HfNbC [R3m, no. 160], lattice parameters set to TiNbC values by HSE06 → density of states within about 0.2 eV of the Fermi level 0.493 states/eV per atom, mean Fermi velocity 5.055 10⁵ m/s
ZrIrCu [Cmcm] by TM → volume 16.1 Å³/atom
K2Li4PSb [Pmm2, no. 25] by optPBE-vdW → bulk modulus 20 GPa
Ga5AlP3N3 [P3m1] by HISS → calculated smallest direct gap 0.152 eV
Y3Zn2CdIn6 [C2/m, no. 12], under uniaxial strain of -1% in the [010] direction by PET-OMAD-S (machine-learned potential) → lowest optical phonon at the zone centre (negative if imaginary) -40.77 cm⁻¹
Ag2HgSiO4 [Pmn21] by TASK → mean electron mass 0.39 m_e
Y6WO12 [R-3, no. 148], (11-20)-plane biaxial strain: +1.5% by PBEsol → energy relative to the unstrained cell 4.556 meV/atom, mean in-plane stress, positive in tension 3.611 GPa
Ce2N2Se [P-3m1, no. 164], (0001)-plane biaxial strain: -2% by HSE06 (remark: without LO-TO splitting) → top optical phonon 479 cm-1